Crystal; Space group; Functional; Formation energy [eV/atom]
monoclinic ordered Ba0.5Sr0.5Bi2; Pm; r2SCAN+rVV10; -0.77
ZnAl14Si; Amm2; DFT (r2SCAN); 0.06
orthorhombic Ba2InTiSe5; Cmc2_1; r2SCAN+rVV10; -1.65
orthorhombic RhZn2; Cmcm; DFT (r2SCAN); -0.43
triclinic MgCr2Sb2(PO4)4; P-1; r2SCAN+U; -2.26
tetragonal TiNi9In2; P4/mmm; DFT (r2SCAN); -0.19
trigonal Ti3TeS5; P3m1; r2SCAN+rVV10; -1.40
monoclinic BaAu4Sn4; C2/m; DFT (r2SCAN); -0.35
orthorhombic Hf2CuZn; Amm2; DFT (r2SCAN); -0.16
monoclinic Y6PtSe3S2; C2/m; DFT (r2SCAN); -2.00
monoclinic MgMn5Br12; C2/m; r2SCAN+U+rVV10; -1.33
hexagonal Hf3Ni4Si2; P-62m; DFT (r2SCAN); -0.70
cubic Sc3PdN; Pm-3m; DFT (r2SCAN); -1.19
rhombohedral Al; R-3m; DFT (r2SCAN); 0.02
rhombohedral Ba4Zn3; R-3m; DFT (r2SCAN); -0.12
triclinic C11H14N4O7; P-1; r2SCAN+rVV10; -0.21